When Mn substituting for Al at the coincidence interface of Al-terminated θ-CuAl2(001) with N-terminated WC-type TaN(0001) (substituting on the most open Al site, one solute atom per 1.08 nm², matched at 3:15 surface cells, rotated by 15°, TaN strained by 0.1% and -3.7%) is calculated with r²SCAN (remark: not checked against measurements; an idealized interface, with no sites tried inside the TaN), the segregation energy from a substitutional site in bulk CuAl2 (negative if bound) is -0.41 eV.